Calculated properties

According to r²SCAN, AgSe in R-3m, No. 166 has a volumetric mass density of 6.16 g/cm³, an E$_{compound}$ − E$_{competing}$ phases of 103 meV per atom, a cohesion energy of 2.71 eV atom⁻¹ and a density of states at the Fermi energy of 0.35 per eV per atom. According to HSE, LuHfNb$_3$W$_3$O$_{20}$ in Cmm2, No. 35 (carriers: holes) (remark: or more) has a largest principal hole effective mass (HSE06) of 50 m_e. At the HSE level, V$_2$S$_5$ in P1, No. 1 shows a calculated electronic band gap of 0.06 eV. According to rev-vdW-DF2, As$_2$Te$_2$Se in R-3m, No. 166 has a calculated electronic band gap of 0.33 eV. Measurements on As2Te2Se (amorphous) find an optical gap of 1.2 eV (absorption gap extrapolated to 0 K).